First-principles data

Within LDA, a free-standing 2D crystal of TlIn2I3 is found to have a formation energy of -0.66 eV/atom.
A free-standing 2D crystal of CdNiO2 was studied in PBE, where its density of states within about 0.4 eV of the Fermi level equals 0.719 states/eV per atom, its spin polarisation near the Fermi level equals -69.02 % and its largest spin moment on one atom equals 1.195 μB.